DFT results

| crystal | space group | theory | density [g/cm³] | energy above competing phases [meV/atom] | cohesive energy [eV/atom] | states at Fermi level [per eV per atom] |
|---|---|---|---|---|---|---|
| monoclinic CaMg₃₁Ru₃₂P₃₂ | Cm | r²SCAN | 5.93 | 12 | 4.50 | 0.41 |